First-principles data

Formula; Symmetry; Theory; Remark; Ti₂V₃Fe–Ti₂Nb₃Fe mixing energy (R3̄m endmembers as reference) [meV atom⁻¹]
Ti₂NbV₂Fe; C2/m, monoclinic; AM05; doubtful: it includes the strain energy of another functional's geometry; 25.74